formula; space group; theory; result; experiment
SrNiGe; Pnma; r2SCAN; heat of formation -0.6 eV per atom; -
PbZr3Si4O16(100); P-4m2; HSE06, with the vacuum from r²SCAN+rVV10; "HSE06 ionization potential 8.97 eV; electron affinity (EA) from the HSE06 hybrid functional 5.54 eV"; -
DyNi2Ge2; I4/mmm; r2SCAN; average volume per atom 16 Å³ per atom; -
AlHF2; C2/c; HSE06; calculated band gap 7.3 eV; -
Ba2Bi2O5; P2_1/c; r²SCAN+rVV10; magnetic moment 0.0 Bohr magnetons per atom; -
Al30Ga18N48 doped with carbon; -; VASP (PBEsol, Makov-Payne); "depth of the (+/−) charge transition level 0.213 eV; U_eff -0.185 eV"; -
AlN doped with zinc; -; HSE06 with charge correction, and PBE+U band edges corrected to HSE06; "transition level referenced to the VBM 0.9223 eV; luminescence energy E_lum 4.18 eV"; -
Na4O(SO4); I-4; r2SCAN; "theoretical density 2.33 g/cm³; energy above the convex hull of competing phases 104 meV atom⁻¹; E_coh per atom 3.84 eV per atom"; -
BaCdGeS4; Ama2; PBEsol; theoretical density 4.12 g/cm³; BaCdGeS4 (orthorhombic, Fdd2): density = 4.08 g/cm³ (calculated from X-ray cell)
dihafnium nitride(0001); P-3m1; r2SCAN; WF 4.7 eV; -
Ca2AsCl; R-3m; r²SCAN+rVV10; heat of formation -1.9 eV per atom; -
Mg2Pt2BiSb; I-42d; r2SCAN; average volume per atom 22 Å³ per atom; -